{"compound": "am-InGaZnO4", "system": "O atom (bonded to 1 In, 1 Ga and 2 Zn at 1.88 to 2.35 Å), defect-free, quenched sample 7", "method": "r2SCAN with semicore states", "remark": "such values missed their lab check; a learned potential made the glass", "quadrupole coupling C_Q of ¹⁷O [MHz]": 1.61}